r²SCAN+rVV10 run on Fm-3m LiBr(100) on F-43m AlP(100) finished: work of separation = 0.685 J/m², shortest distance across = 2.55 Å, interface dipole = -1.67 eV
r²SCAN+rVV10 run on BeO(10-10) (P63mc) on La2Si2O7(001) (P21/c) finished: work of separation = 1.27 J/m², shortest distance across = 1.64 Å, interface dipole = 1.16 eV
r²SCAN+rVV10 run on Fm-3m TaC(100) on P63mc BeO(11-20) (remark: this method failed a lab check: work of separation) finished: work of separation = 2.41 J/m²
r²SCAN+rVV10 run on Ag(110) (Fm-3m) on LaLuO3(100) (Pnma) (remark: this method failed a lab check: work of separation) finished: work of separation = 1.06 J/m²